hybrid DFT (HSE06) predicts that Mg on Si's site next to N on C's site in 4H-SiC (P63mc) (4H polytype, charge +1, spin 1, on the hexagonal site of C and the quasi-cubic site of Si, about Cs symmetry, nucleus: Si with 4 C at 1.85 to 1.88 Å, 1.85 Å from the atom with the most spin, mean of 2 alike, the lower in isotropic coupling's size of 2 such) (remark: the isotropic part lacks core polarization) has a Si-29 contact hyperfine constant of 12.2 MHz and a ²⁹Si anisotropic hyperfine parameter b (with A∥ = a + 2b) of -0.53 MHz. r2SCAN on HSE06 geometries gives a pair made of a substitutional Au atom and a substitutional S atom (Au_Si–S_Si) in Si-I (charge +1, spin 1, about C3v symmetry, nucleus: Si with 4 Si at 2.35 to 2.36 Å, 7.7 Å from the atom with the most spin, mean of 6 alike) (remark: the ground state is unsure; the isotropic part lacks core polarization) a Si-29 contact hyperfine constant of -4.54 MHz and a ²⁹Si anisotropic hyperfine parameter b (with A∥ = a + 2b) of -1.13 MHz.